Simulation summary

Calculations on RbSc2Cl7 (space group Cmmm) ((001) biaxial strain, ε = +1.5%) with GGA-PBEsol yield an E_strained − E_unstrained of 3.466 meV/atom and an avg. in-plane stress (+ = tension) of 1.393 GPa. Calculations on MgZnHfTiN4 (space group P2/m) (+2.4% biaxial strain in the (001) plane, other dimensions held) with MACE-MPA-0+D3(BJ) (machine-learned potential) yield an E_strained − E_unstrained of 17.69 meV/atom and an avg. in-plane stress (+ = tension) of 10.70 GPa.